Computed values

chalcopyrite MgSiP2 [I-42d], Mg migration by the vacancy mechanism, charge: 2, path: the easiest by r²SCAN on a learned potential's paths → barrier height for migration 0.46 eV
NiTaP8(0001) [P-31c, trigonal], half a plane of Ni termination above P by DFT-r2SCAN → Δz of surface Ni (positive away from the slab center) -0.42 Å
Cd2HgTe3 [Cmc2_1, orthorhombic], Te_i center, optimal growth conditions for forming the defect by r²SCAN+rVV10 with HSE06 band edges → formation energy E_f of the defect with charge +2 for a Fermi level at the top of the valence band 1.00 eV, formation energy E_f of the defect with charge +1 for a Fermi level at the top of the valence band 1.19 eV, formation energy E_f of the defect with charge 0 for a Fermi level at the top of the valence band 1.46 eV, formation energy E_f of the defect with charge -1 for a Fermi level at the top of the valence band 3.47 eV
CaO2 [C2/c, monoclinic], Cl_O center by r²SCAN with HSE06 band edges → zero-phonon line for electron capture in charge state 0 3.35 eV, relaxation energy for electron capture in charge state 0 1.91 eV, mean phonon energy ħω for electron capture at q = 0 35 meV, lower limit on the Huang–Rhys factor for electron capture by a center of charge 0 54.4, classical barrier height Eb for radiationless electron capture at defect charge 0 0.28 eV, peak photon energy emitted if electron capture by the 0 charge state is radiative 1.45 eV
Sr3SiO [Pnma], O vacancy by DFT-HSE06 (remark: further charges may be stable) → trap level Et − Ev (+/0) 0.40 eV, trap depth Ec − Et (+/0) 0.30 eV
VAgTeO5(001) [P2_1/c, monoclinic], 2 O termination above V, from the bulk band edges by DFT-HSE06 → electron affinity 3.73 eV
Y5Ni2Bi [I4/mcm], (001) surface, ending in Bi over 2 Y and, on the other side, ending in 2 Y over YNi2 by DFT-r2SCAN → γ_avg 0.82 J/m^2, mean tensile surface stress τ (in-plane average) 0.4 N/m
PdZrF6 [R-3], (10-11) surface, ending in half a plane of Pd over F, from the bulk band edges by DFT-r2SCAN → electron affinity 5.78 eV
MgAg2SiSe3S(001) [Cm, monoclinic], half a plane of Ag termination above 2 Se and, on the other side, half a plane of Ag termination above Se by DFT-r2SCAN → γ_avg 0.31 J/m^2, mean tensile surface stress τ (in-plane average) -0.2 N/m
ordered Ba0.5Sr0.5ZnOSe [P3m1, trigonal], N_O center, on the 1c lattice site with fractional coordinates 2/3, 1/3, 0.93 by r²SCAN with HSE06 band edges → photoluminescence linewidth at 300 K for recombination of a valence-band hole with the defect in charge state -1 0.41 eV
Ga2Sr3P4(110) [C2/c, monoclinic], GaP termination above Sr, from the bulk band edges by DFT-HSE06 → electron affinity 2.15 eV
GaBiF6 [R-3, rhombohedral] by DFT-r2SCAN → NN Ga–F separation 1.89 Å, NN Bi–F separation 2.28 Å
MgSr2H6(0001) [P-3m1, trigonal], Sr termination above 3 H by DFT-r2SCAN → surface formation energy 0.50 J/m^2
ordered InAs0.5P0.5(001) [I-42d, tetragonal], half a plane of In termination above AsP by r²SCAN+rVV10 → Δz of surface In (positive away from the slab center) -1.16 Å
MgZnSe2 [Pmn21] by r²SCAN+rVV10 → hull distance 27 meV per atom, cohesive energy 3.35 eV/atom, theoretical density 4.25 g/cm³
beta-Ga2O3 [C2/m, monoclinic], H_i-V_O complex by PBE0 → binding energy of the complex for (V_O–H_i)³⁺ from V_O²⁺ + H_i⁺ (energy cost of separating the pair) -0.51 eV